Computed values

near-interface indium dangling bond (backed by two phosphorus atoms and one oxygen atom) in a stack of HfO<sub>2</sub> on indium-terminated InP(001), 1.0 Å into the InP from interface 2, the lower cation-terminated (001) face of InP against HfO2, Fermi level at the VBM of InP, against H2 molecules by HISS (remark: one site in one model; the carrier is trapped on other atoms nearby; a charge may be bound only by the small cell; not checked against measurements) -> E<sub>f</sub> from the H-passivated site, q = 0 0.28 eV